{"compound": "gaseous SiH(OEt)", "system": "name: ethoxohydridosilicon", "method": "G0W0@ωB97X-D3(BJ)//ωB97X-D3(BJ)", "binding energy of occupied level 7 counted down from the HOMO, degenerate levels counted once [eV]": 16.5, "binding energy of occupied level 8 counted down from the HOMO, degenerate levels counted once [eV]": 17.9}
{"compound": "gaseous Mn(O2CH)", "system": "name: (formato)manganese", "method": "G0W0@ωB97X-D3(BJ)//ωB97X-D3(BJ)", "remark": "not checked against measurements", "binding energy of occupied level 7 counted down from the HOMO, degenerate levels counted once [eV]": 13.7, "binding energy of occupied level 8 counted down from the HOMO, degenerate levels counted once [eV]": 14.0, "binding energy of occupied level 9 counted down from the HOMO, degenerate levels counted once [eV]": 15.4, "binding energy of occupied level 10 counted down from the HOMO, degenerate levels counted once [eV]": 15.7, "binding energy of occupied level 11 counted down from the HOMO, degenerate levels counted once [eV]": 16.1, "binding energy of occupied level 12 counted down from the HOMO, degenerate levels counted once [eV]": 16.5}
{"compound": "gaseous thd", "system": "name: the neutral radical of the 2,2,6,6-tetramethyl-3,5-heptanedionato ligand", "method": "G0W0@ωB97X-D3(BJ)//ωB97X-D3(BJ)", "remark": "not checked against measurements", "binding energy of occupied level 7 counted down from the HOMO, degenerate levels counted once [eV]": 13.0, "binding energy of occupied level 8 counted down from the HOMO, degenerate levels counted once [eV]": 13.1, "binding energy of occupied level 9 counted down from the HOMO, degenerate levels counted once [eV]": 13.4, "binding energy of occupied level 10 counted down from the HOMO, degenerate levels counted once [eV]": 13.5, "binding energy of occupied level 11 counted down from the HOMO, degenerate levels counted once [eV]": 13.7, "binding energy of occupied level 12 counted down from the HOMO, degenerate levels counted once [eV]": 13.8}
{"compound": "gaseous Ag(PF3)", "system": "name: (trifluorophosphine)silver", "method": "G0W0@ωB97X-D3(BJ)//ωB97X-D3(BJ)", "remark": "not checked against measurements", "binding energy of occupied level 7 counted down from the HOMO, degenerate levels counted once [eV]": 16.3, "binding energy of occupied level 8 counted down from the HOMO, degenerate levels counted once [eV]": 17.5, "binding energy of occupied level 9 counted down from the HOMO, degenerate levels counted once [eV]": 18.6, "binding energy of occupied level 10 counted down from the HOMO, degenerate levels counted once [eV]": 19.4, "binding energy of occupied level 11 counted down from the HOMO, degenerate levels counted once [eV]": 22.6, "binding energy of occupied level 12 counted down from the HOMO, degenerate levels counted once [eV]": 38.3}
{"compound": "gaseous CrOBr", "system": "name: bromooxochromium", "method": "G0W0@ωB97X-D3(BJ)//ωB97X-D3(BJ)", "remark": "not checked against measurements", "binding energy of occupied level 7 counted down from the HOMO, degenerate levels counted once [eV]": 11.9, "binding energy of occupied level 8 counted down from the HOMO, degenerate levels counted once [eV]": 12.1, "binding energy of occupied level 9 counted down from the HOMO, degenerate levels counted once [eV]": 13.2, "binding energy of occupied level 10 counted down from the HOMO, degenerate levels counted once [eV]": 13.3, "binding energy of occupied level 11 counted down from the HOMO, degenerate levels counted once [eV]": 13.6, "binding energy of occupied level 12 counted down from the HOMO, degenerate levels counted once [eV]": 14.3}
{"compound": "gaseous GaCpMe", "system": "name: (cyclopentadienyl)(methyl)gallium", "method": "G0W0@ωB97X-D3(BJ)//ωB97X-D3(BJ)", "remark": "not checked against measurements", "binding energy of occupied level 7 counted down from the HOMO, degenerate levels counted once [eV]": 13.6, "binding energy of occupied level 8 counted down from the HOMO, degenerate levels counted once [eV]": 14.0, "binding energy of occupied level 9 counted down from the HOMO, degenerate levels counted once [eV]": 14.4, "binding energy of occupied level 10 counted down from the HOMO, degenerate levels counted once [eV]": 17.3, "binding energy of occupied level 11 counted down from the HOMO, degenerate levels counted once [eV]": 17.8, "binding energy of occupied level 12 counted down from the HOMO, degenerate levels counted once [eV]": 21.7}
{"compound": "gaseous SiCl3(OSiH3)", "system": "name: trichloro(siloxy)silane", "method": "G0W0@ωB97X-D3(BJ)//ωB97X-D3(BJ)", "binding energy of occupied level 7 counted down from the HOMO, degenerate levels counted once [eV]": 16.0, "binding energy of occupied level 8 counted down from the HOMO, degenerate levels counted once [eV]": 17.6}
{"compound": "gaseous TeI", "system": "name: tellurium monoiodide", "method": "G0W0@ωB97X-D3(BJ)//ωB97X-D3(BJ)", "remark": "not checked against measurements", "binding energy of occupied level 7 counted down from the HOMO, degenerate levels counted once [eV]": 11.8, "binding energy of occupied level 8 counted down from the HOMO, degenerate levels counted once [eV]": 18.2, "binding energy of occupied level 9 counted down from the HOMO, degenerate levels counted once [eV]": 19.1, "binding energy of occupied level 10 counted down from the HOMO, degenerate levels counted once [eV]": 22.2}
{"compound": "gaseous BEtCl2", "system": "name: dichloro(ethyl)borane", "method": "G0W0@ωB97X-D3(BJ)//ωB97X-D3(BJ)", "binding energy of occupied level 7 counted down from the HOMO, degenerate levels counted once [eV]": 14.8, "binding energy of occupied level 8 counted down from the HOMO, degenerate levels counted once [eV]": 15.7, "binding energy of occupied level 9 counted down from the HOMO, degenerate levels counted once [eV]": 17.1}
{"compound": "gaseous HNEtMe", "system": "name: ethylmethylamine", "method": "G0W0@ωB97X-D3(BJ)//ωB97X-D3(BJ)", "binding energy of occupied level 7 counted down from the HOMO, degenerate levels counted once [eV]": 15.5, "binding energy of occupied level 8 counted down from the HOMO, degenerate levels counted once [eV]": 15.6, "binding energy of occupied level 9 counted down from the HOMO, degenerate levels counted once [eV]": 16.6}
{"compound": "gaseous MnMe(CO)2", "system": "name: dicarbonyl(methyl)manganese", "method": "G0W0@ωB97X-D3(BJ)//ωB97X-D3(BJ)", "remark": "not checked against measurements", "binding energy of occupied level 7 counted down from the HOMO, degenerate levels counted once [eV]": 12.8, "binding energy of occupied level 8 counted down from the HOMO, degenerate levels counted once [eV]": 12.9, "binding energy of occupied level 9 counted down from the HOMO, degenerate levels counted once [eV]": 12.9, "binding energy of occupied level 10 counted down from the HOMO, degenerate levels counted once [eV]": 14.8, "binding energy of occupied level 11 counted down from the HOMO, degenerate levels counted once [eV]": 15.2, "binding energy of occupied level 12 counted down from the HOMO, degenerate levels counted once [eV]": 15.9}
{"compound": "gaseous TaOBr", "system": "name: bromooxotantalum", "method": "G0W0@ωB97X-D3(BJ)//ωB97X-D3(BJ)", "remark": "not checked against measurements; a ground state's spin is unsure", "binding energy of occupied level 7 counted down from the HOMO, degenerate levels counted once [eV]": 12.6, "binding energy of occupied level 8 counted down from the HOMO, degenerate levels counted once [eV]": 13.0, "binding energy of occupied level 9 counted down from the HOMO, degenerate levels counted once [eV]": 23.8, "binding energy of occupied level 10 counted down from the HOMO, degenerate levels counted once [eV]": 27.6}
{"compound": "gaseous Co(C2H4)2", "system": "name: bis(ethylene)cobalt", "method": "G0W0@ωB97X-D3(BJ)//ωB97X-D3(BJ)", "remark": "not checked against measurements; spin-contaminated", "binding energy of occupied level 7 counted down from the HOMO, degenerate levels counted once [eV]": 9.4, "binding energy of occupied level 8 counted down from the HOMO, degenerate levels counted once [eV]": 9.7, "binding energy of occupied level 9 counted down from the HOMO, degenerate levels counted once [eV]": 10.4, "binding energy of occupied level 10 counted down from the HOMO, degenerate levels counted once [eV]": 11.4, "binding energy of occupied level 11 counted down from the HOMO, degenerate levels counted once [eV]": 11.6, "binding energy of occupied level 12 counted down from the HOMO, degenerate levels counted once [eV]": 12.8}
{"compound": "gaseous GeH(OMe)2", "system": "name: hydridodimethoxogermanium", "method": "G0W0@ωB97X-D3(BJ)//ωB97X-D3(BJ)", "remark": "not checked against measurements", "binding energy of occupied level 7 counted down from the HOMO, degenerate levels counted once [eV]": 12.2, "binding energy of occupied level 8 counted down from the HOMO, degenerate levels counted once [eV]": 13.6, "binding energy of occupied level 9 counted down from the HOMO, degenerate levels counted once [eV]": 14.1, "binding energy of occupied level 10 counted down from the HOMO, degenerate levels counted once [eV]": 14.9, "binding energy of occupied level 11 counted down from the HOMO, degenerate levels counted once [eV]": 15.4, "binding energy of occupied level 12 counted down from the HOMO, degenerate levels counted once [eV]": 15.7}
{"compound": "gaseous AlH(OSiMe3)", "system": "name: hydrido(trimethylsiloxo)aluminium", "method": "G0W0@ωB97X-D3(BJ)//ωB97X-D3(BJ)", "remark": "not checked against measurements", "binding energy of occupied level 7 counted down from the HOMO, degenerate levels counted once [eV]": 13.6, "binding energy of occupied level 8 counted down from the HOMO, degenerate levels counted once [eV]": 14.0, "binding energy of occupied level 9 counted down from the HOMO, degenerate levels counted once [eV]": 14.4, "binding energy of occupied level 10 counted down from the HOMO, degenerate levels counted once [eV]": 14.7, "binding energy of occupied level 11 counted down from the HOMO, degenerate levels counted once [eV]": 17.1, "binding energy of occupied level 12 counted down from the HOMO, degenerate levels counted once [eV]": 22.1}
{"compound": "gaseous SiF3(OCH2CF3)", "system": "name: trifluoro(2,2,2-trifluoroethoxy)silane", "method": "G0W0@ωB97X-D3(BJ)//ωB97X-D3(BJ)", "binding energy of occupied level 7 counted down from the HOMO, degenerate levels counted once [eV]": 17.2, "binding energy of occupied level 8 counted down from the HOMO, degenerate levels counted once [eV]": 17.8, "binding energy of occupied level 9 counted down from the HOMO, degenerate levels counted once [eV]": 18.7, "binding energy of occupied level 10 counted down from the HOMO, degenerate levels counted once [eV]": 18.8, "binding energy of occupied level 11 counted down from the HOMO, degenerate levels counted once [eV]": 19.9}
{"compound": "gaseous P(NEt2)2(OH)", "system": "name: bis(diethylamino)(hydroxy)phosphine", "method": "G0W0@ωB97X-D3(BJ)//ωB97X-D3(BJ)", "binding energy of occupied level 7 counted down from the HOMO, degenerate levels counted once [eV]": 12.3, "binding energy of occupied level 8 counted down from the HOMO, degenerate levels counted once [eV]": 12.8, "binding energy of occupied level 9 counted down from the HOMO, degenerate levels counted once [eV]": 13.1, "binding energy of occupied level 10 counted down from the HOMO, degenerate levels counted once [eV]": 13.6, "binding energy of occupied level 11 counted down from the HOMO, degenerate levels counted once [eV]": 13.8, "binding energy of occupied level 12 counted down from the HOMO, degenerate levels counted once [eV]": 13.9}
{"compound": "gaseous ScCl2(NHMe)", "system": "name: dichloro(methylamido)scandium", "method": "G0W0@ωB97X-D3(BJ)//ωB97X-D3(BJ)", "remark": "not checked against measurements", "binding energy of occupied level 7 counted down from the HOMO, degenerate levels counted once [eV]": 12.7, "binding energy of occupied level 8 counted down from the HOMO, degenerate levels counted once [eV]": 14.6, "binding energy of occupied level 9 counted down from the HOMO, degenerate levels counted once [eV]": 15.3, "binding energy of occupied level 10 counted down from the HOMO, degenerate levels counted once [eV]": 16.4, "binding energy of occupied level 11 counted down from the HOMO, degenerate levels counted once [eV]": 21.9, "binding energy of occupied level 12 counted down from the HOMO, degenerate levels counted once [eV]": 23.9}
{"compound": "gaseous LaCl3(thf)", "system": "name: trichloro(tetrahydrofuran)lanthanum", "method": "G0W0@ωB97X-D3(BJ)//ωB97X-D3(BJ)", "remark": "not checked against measurements", "binding energy of occupied level 7 counted down from the HOMO, degenerate levels counted once [eV]": 13.5, "binding energy of occupied level 8 counted down from the HOMO, degenerate levels counted once [eV]": 14.0, "binding energy of occupied level 9 counted down from the HOMO, degenerate levels counted once [eV]": 14.1, "binding energy of occupied level 10 counted down from the HOMO, degenerate levels counted once [eV]": 15.6, "binding energy of occupied level 11 counted down from the HOMO, degenerate levels counted once [eV]": 16.4, "binding energy of occupied level 12 counted down from the HOMO, degenerate levels counted once [eV]": 16.5}
{"compound": "gaseous SiHF2", "system": "name: difluorosilyl radical", "method": "G0W0@ωB97X-D3(BJ)//ωB97X-D3(BJ)", "remark": "not checked against measurements", "binding energy of occupied level 7 counted down from the HOMO, degenerate levels counted once [eV]": 17.1, "binding energy of occupied level 8 counted down from the HOMO, degenerate levels counted once [eV]": 17.2, "binding energy of occupied level 9 counted down from the HOMO, degenerate levels counted once [eV]": 17.9, "binding energy of occupied level 10 counted down from the HOMO, degenerate levels counted once [eV]": 19.8, "binding energy of occupied level 11 counted down from the HOMO, degenerate levels counted once [eV]": 37.6, "binding energy of occupied level 12 counted down from the HOMO, degenerate levels counted once [eV]": 38.1}
{"compound": "gaseous NbFCl4", "system": "name: tetrachlorofluoroniobium", "method": "G0W0@ωB97X-D3(BJ)//ωB97X-D3(BJ)", "remark": "not checked against measurements", "binding energy of occupied level 7 counted down from the HOMO, degenerate levels counted once [eV]": 15.8, "binding energy of occupied level 8 counted down from the HOMO, degenerate levels counted once [eV]": 16.5, "binding energy of occupied level 9 counted down from the HOMO, degenerate levels counted once [eV]": 25.3, "binding energy of occupied level 10 counted down from the HOMO, degenerate levels counted once [eV]": 25.9, "binding energy of occupied level 11 counted down from the HOMO, degenerate levels counted once [eV]": 35.8}
{"compound": "gaseous W(NtBu)2(NMe2)2", "system": "name: bis(tert-butylimido)bis(dimethylamido)tungsten (BTBMW)", "method": "G0W0@ωB97X-D3(BJ)//ωB97X-D3(BJ)", "remark": "not checked against measurements", "binding energy of occupied level 7 counted down from the HOMO, degenerate levels counted once [eV]": 12.0, "binding energy of occupied level 8 counted down from the HOMO, degenerate levels counted once [eV]": 12.0, "binding energy of occupied level 9 counted down from the HOMO, degenerate levels counted once [eV]": 12.2, "binding energy of occupied level 10 counted down from the HOMO, degenerate levels counted once [eV]": 12.8, "binding energy of occupied level 11 counted down from the HOMO, degenerate levels counted once [eV]": 12.9, "binding energy of occupied level 12 counted down from the HOMO, degenerate levels counted once [eV]": 12.9}
{"compound": "gaseous ReO2Br", "system": "name: bromodioxorhenium", "method": "G0W0@ωB97X-D3(BJ)//ωB97X-D3(BJ)", "remark": "not checked against measurements", "binding energy of occupied level 7 counted down from the HOMO, degenerate levels counted once [eV]": 14.7, "binding energy of occupied level 8 counted down from the HOMO, degenerate levels counted once [eV]": 15.5, "binding energy of occupied level 9 counted down from the HOMO, degenerate levels counted once [eV]": 15.8, "binding energy of occupied level 10 counted down from the HOMO, degenerate levels counted once [eV]": 25.2, "binding energy of occupied level 11 counted down from the HOMO, degenerate levels counted once [eV]": 29.3, "binding energy of occupied level 12 counted down from the HOMO, degenerate levels counted once [eV]": 29.9}
{"compound": "gaseous WF5(OSiMe3)", "system": "name: pentafluoro(trimethylsiloxo)tungsten", "method": "G0W0@ωB97X-D3(BJ)//ωB97X-D3(BJ)", "remark": "not checked against measurements", "binding energy of occupied level 7 counted down from the HOMO, degenerate levels counted once [eV]": 14.8, "binding energy of occupied level 8 counted down from the HOMO, degenerate levels counted once [eV]": 15.2, "binding energy of occupied level 9 counted down from the HOMO, degenerate levels counted once [eV]": 15.2, "binding energy of occupied level 10 counted down from the HOMO, degenerate levels counted once [eV]": 15.2, "binding energy of occupied level 11 counted down from the HOMO, degenerate levels counted once [eV]": 15.3, "binding energy of occupied level 12 counted down from the HOMO, degenerate levels counted once [eV]": 15.6}
{"compound": "gaseous GeH2(py)", "system": "name: dihydrido(pyridine)germanium", "method": "G0W0@ωB97X-D3(BJ)//ωB97X-D3(BJ)", "binding energy of occupied level 7 counted down from the HOMO, degenerate levels counted once [eV]": 14.6, "binding energy of occupied level 8 counted down from the HOMO, degenerate levels counted once [eV]": 15.8, "binding energy of occupied level 9 counted down from the HOMO, degenerate levels counted once [eV]": 16.7, "binding energy of occupied level 10 counted down from the HOMO, degenerate levels counted once [eV]": 16.8, "binding energy of occupied level 11 counted down from the HOMO, degenerate levels counted once [eV]": 17.1, "binding energy of occupied level 12 counted down from the HOMO, degenerate levels counted once [eV]": 18.8}
{"compound": "gaseous CrBr2", "system": "name: chromium dibromide", "method": "G0W0@ωB97X-D3(BJ)//ωB97X-D3(BJ)", "remark": "not checked against measurements", "binding energy of occupied level 7 counted down from the HOMO, degenerate levels counted once [eV]": 11.6, "binding energy of occupied level 8 counted down from the HOMO, degenerate levels counted once [eV]": 11.7, "binding energy of occupied level 9 counted down from the HOMO, degenerate levels counted once [eV]": 11.7, "binding energy of occupied level 10 counted down from the HOMO, degenerate levels counted once [eV]": 11.8, "binding energy of occupied level 11 counted down from the HOMO, degenerate levels counted once [eV]": 12.3, "binding energy of occupied level 12 counted down from the HOMO, degenerate levels counted once [eV]": 12.5}
{"compound": "gaseous Co(CO)2(NO)(NH3)", "system": "name: amminedicarbonyl(nitrosyl)cobalt", "method": "G0W0@ωB97X-D3(BJ)//ωB97X-D3(BJ)", "remark": "not checked against measurements; spin-contaminated", "binding energy of occupied level 7 counted down from the HOMO, degenerate levels counted once [eV]": 13.1, "binding energy of occupied level 8 counted down from the HOMO, degenerate levels counted once [eV]": 13.3, "binding energy of occupied level 9 counted down from the HOMO, degenerate levels counted once [eV]": 13.9, "binding energy of occupied level 10 counted down from the HOMO, degenerate levels counted once [eV]": 14.0, "binding energy of occupied level 11 counted down from the HOMO, degenerate levels counted once [eV]": 14.4, "binding energy of occupied level 12 counted down from the HOMO, degenerate levels counted once [eV]": 14.6}
{"compound": "gaseous HfF4(PMe3)", "system": "name: tetrafluoro(trimethylphosphine)hafnium", "method": "G0W0@ωB97X-D3(BJ)//ωB97X-D3(BJ)", "remark": "not checked against measurements", "binding energy of occupied level 7 counted down from the HOMO, degenerate levels counted once [eV]": 14.9, "binding energy of occupied level 8 counted down from the HOMO, degenerate levels counted once [eV]": 15.1, "binding energy of occupied level 9 counted down from the HOMO, degenerate levels counted once [eV]": 15.4, "binding energy of occupied level 10 counted down from the HOMO, degenerate levels counted once [eV]": 15.8, "binding energy of occupied level 11 counted down from the HOMO, degenerate levels counted once [eV]": 16.2, "binding energy of occupied level 12 counted down from the HOMO, degenerate levels counted once [eV]": 18.7}
{"compound": "gaseous Rh(PF3)4", "system": "name: tetrakis(trifluorophosphine)rhodium", "method": "G0W0@ωB97X-D3(BJ)//ωB97X-D3(BJ)", "remark": "not checked against measurements", "binding energy of occupied level 7 counted down from the HOMO, degenerate levels counted once [eV]": 13.3, "binding energy of occupied level 8 counted down from the HOMO, degenerate levels counted once [eV]": 13.5, "binding energy of occupied level 9 counted down from the HOMO, degenerate levels counted once [eV]": 14.1, "binding energy of occupied level 10 counted down from the HOMO, degenerate levels counted once [eV]": 14.8, "binding energy of occupied level 11 counted down from the HOMO, degenerate levels counted once [eV]": 16.1, "binding energy of occupied level 12 counted down from the HOMO, degenerate levels counted once [eV]": 16.5}
{"compound": "gaseous dmae", "system": "name: 2-dimethylaminoethoxyl radical", "method": "G0W0@ωB97X-D3(BJ)//ωB97X-D3(BJ)", "remark": "not checked against measurements", "binding energy of occupied level 7 counted down from the HOMO, degenerate levels counted once [eV]": 13.4, "binding energy of occupied level 8 counted down from the HOMO, degenerate levels counted once [eV]": 13.5, "binding energy of occupied level 9 counted down from the HOMO, degenerate levels counted once [eV]": 13.5, "binding energy of occupied level 10 counted down from the HOMO, degenerate levels counted once [eV]": 14.0, "binding energy of occupied level 11 counted down from the HOMO, degenerate levels counted once [eV]": 14.5, "binding energy of occupied level 12 counted down from the HOMO, degenerate levels counted once [eV]": 15.1}
{"compound": "gaseous Sn(allyl)", "system": "name: (allyl)tin", "method": "G0W0@ωB97X-D3(BJ)//ωB97X-D3(BJ)", "remark": "not checked against measurements", "binding energy of occupied level 7 counted down from the HOMO, degenerate levels counted once [eV]": 14.1, "binding energy of occupied level 8 counted down from the HOMO, degenerate levels counted once [eV]": 14.5, "binding energy of occupied level 9 counted down from the HOMO, degenerate levels counted once [eV]": 15.0, "binding energy of occupied level 10 counted down from the HOMO, degenerate levels counted once [eV]": 16.5, "binding energy of occupied level 11 counted down from the HOMO, degenerate levels counted once [eV]": 18.8, "binding energy of occupied level 12 counted down from the HOMO, degenerate levels counted once [eV]": 21.9}
{"compound": "gaseous P(tBu)", "system": "name: (tert-butyl)phosphorus", "method": "G0W0@ωB97X-D3(BJ)//ωB97X-D3(BJ)", "remark": "not checked against measurements", "binding energy of occupied level 7 counted down from the HOMO, degenerate levels counted once [eV]": 14.3, "binding energy of occupied level 8 counted down from the HOMO, degenerate levels counted once [eV]": 15.1, "binding energy of occupied level 9 counted down from the HOMO, degenerate levels counted once [eV]": 15.4, "binding energy of occupied level 10 counted down from the HOMO, degenerate levels counted once [eV]": 16.8, "binding energy of occupied level 11 counted down from the HOMO, degenerate levels counted once [eV]": 17.4, "binding energy of occupied level 12 counted down from the HOMO, degenerate levels counted once [eV]": 19.3}